We ran DFT (r2SCAN) on a two-dimensional crystal of GaBi3Se3Te3 (on the lattice of Bi3SbSe3Te3) and found that its calculated E_gap is 0.81 eV.